{"compound": "freestanding (001)-oriented tetragonal ZrO2 (P42/nmc) thin film with a thickness of 6 cation layers", "system": "indexed in a 3.6 × 3.6 × 5.2 Å basis, double-sided HF adsorption, 1 per side per 26 Å² cell", "method": "r²SCAN on r²SCAN+rVV10 geometries", "remark": "not checked against measurements; the film left that phase as it relaxed, and what it became depends on the search; sensitive to the arrangement of H", "unsigned vacuum potential jump ΔV_vac between opposite faces [eV]": 0.00}
{"compound": "aqueous half-reaction [SbOF2(OH)3]²⁻ + 2 H⁺ + 2 e⁻ ⇌ [SbF2(OH)3]²⁻ + H2O", "method": "PBE0-D3(BJ)/SMD//B3LYP-D4 with no outer waters", "remark": "the same calculation in ωB97M-V/SMD missed its lab check; the method's mean absolute error on like measurements is 0.38 V", "standard electrode potential vs SHE [V]": 0.46}
{"compound": "diamond-cubic Ge", "space_group": "Fd-3m, No. 227", "system": "antimony at a substitutional site, charge state +1, free-carrier scattering neglected, defect concentration 1 × 10²⁰ cm⁻³", "method": "r²SCAN + T-matrix and Boltzmann transport", "remark": "this method missed its lab check on dopants that give free carriers", "suppression of the phonon thermal conductivity at 300 K [%]": 18, "Δ(1/κ) at 300 K [m K/kW]": 3.7}
{"compound": "bimolecular oxidative-addition reaction between PtCl2(CO)2(g) and SiH4(g) producing PtH(SiH3)Cl2(CO)2(g)", "method": "CCSD(T)//ωB97X-D3(BJ)", "remark": "the same calculation in ωB97M-V missed its lab check on transition metals' reaction enthalpies", "enthalpy of reaction at 298 K [kJ/mol]": 18.7}
{"compound": "reaction MoCp2Cl2* + Si(CH3)3* → MoCp2Cl* + SiCl(CH3)3* on Mo(110)", "method": "harmonic transition-state theory on rev-vdW-DF2", "remark": "this method missed its lab check on barriers; the barrier may be far too high, as the path may not begin at the reactant's lowest pose", "log10(k_f/s⁻¹) at 200 °C, per site at unit coverages": -17.3, "log10(k_f/s⁻¹) at 300 °C, per site at unit coverages": -11.9, "log10(k_f/s⁻¹) at 400 °C, per site at unit coverages": -8.1, "log10 of the backward rate constant in site⁻¹ s⁻¹ at 300 °C and unit coverages": -27.4}
{"compound": "TiN (100), bare", "system": "reaction Mo(MeCp)(CO)2(NO) → Mo(MeCp)(CO)2(NO)* (between the inhibitors; Mo(MeCp)(CO)2(NO) = dicarbonyl(methylcyclopentadienyl)(nitrosyl)molybdenum) at a full inhibitor layer of bis(dimethylamino)dimethylsilane (bound by SiMe2(NMe2)2 → SiC4H12N* + C2H6N*; 1.1 per nm²), cell footprint 1.78 nm², gas pressure set to 10 Pa", "method": "transition-state theory on optB88-vdW//r²SCAN+rVV10", "remark": "not checked against measurements; from a constrained structure, not a true saddle; its electronic state is in doubt; the top may be a constrained point on the way into the layer; with estimated vibrations", "log10 of the forward rate constant from the adsorbed state (s⁻¹) at 250 °C": 2.5}
{"compound": "the gas-phase dissociative electron attachment e⁻ + ZrCl2(OH) → ZrCl2 + OH⁻", "method": "ωB97M-V//ωB97X-D3(BJ)", "remark": "not checked against measurements", "0 K thermochemical threshold energy [eV]": 4.00}
{"compound": "the reaction Co(acac)3(g) + SiH3N(CH3)2(g) → CoSi(s) + 2 CH2CCHCCH(g) + HCN(g) + 6 CO(g) + 21/2 H2(g)", "system": "acac: acetylacetonate", "method": "r²SCAN+rVV10//rev-vdW-DF2", "remark": "this method missed its lab check, putting depositions too far uphill", "reaction energy (electronic) [eV]": 21.94, "Gibbs reaction energy at 200 °C, all gases at 1 bar each [eV]": 7.12, "Gibbs reaction energy at 300 °C, all gases at 1 bar each [eV]": 4.59, "Gibbs reaction energy at 400 °C, all gases at 1 bar each [eV]": 2.05}
{"compound": "gaseous CF2CFCHCH", "method": "ωB97M-V//ωB97X-D3(BJ)", "remark": "not checked against measurements", "adiabatic ionization energy (AIE) including structural rearrangement of the cation [eV]": 7.04}
{"compound": "Ti2AlC", "space_group": "P63/mmc", "system": "Mo migration by the vacancy mechanism, on Al's site, paired with a vacancy of Al", "method": "r2SCAN", "remark": "not checked against measurements; an upper bound; activation energies built on it missed their lab check", "activation energy for migration within the (001) plane [eV]": 0.93, "peak energy of the highest impurity–vacancy exchange step, measured from the most strongly bound impurity–vacancy pair [eV]": 0.74}
{"compound": "gas-phase reaction e + InCl3(OH2) → InCl2(OH2) + Cl⁺ + 2e", "method": "ωB97M-V//ωB97X-D3(BJ)", "remark": "not checked against measurements", "0 K thermochemical threshold energy [eV]": 16.85}
{"compound": "SiO2 on Si(110) (model 2)", "system": "O atom (bonded to 2 Si at 1.63 Å with an angle of 135°; 4.3 Å into the amorphous SiO2 from the interface) in a stack", "method": "r²SCAN ΔSCF on HSE06 geometries", "remark": "atoms' shifts narrowly missed their lab check; one small model of the interface", "O 1s binding energy shift relative to the average inside the amorphous SiO2 [eV]": 0.19}